Simulation summary

We ran HISS on V_O near the a-HfO2/a-InGa3Zn2O8 interface (a-InGa3Zn2O8 side, 2.6 Å from interface 2, local coordination 1 Ga + 1 In + 1 Zn) (remark: one site in one model; shallow levels aren't counted; a lower structure may be missing) and found that its stable charge with the Fermi level at the VBM of amorphous InGa3Zn2O8 is 2 e and its stable charge with the Fermi level at the CBM of amorphous InGa3Zn2O8 is 0.00 e. We ran TASK on a Ga vacancy decorated with 2 H near the a-Al2O3/a-InGa3Zn2O8 heterointerface (2.2 Å into the a-InGa3Zn2O8 from interface 1) (remark: one site in one model; shallow levels aren't counted) and found that its stable charge with the Fermi level at the VBM of amorphous InGa3Zn2O8 is 3 e and its stable charge with the Fermi level at the CBM of amorphous InGa3Zn2O8 is -1 e.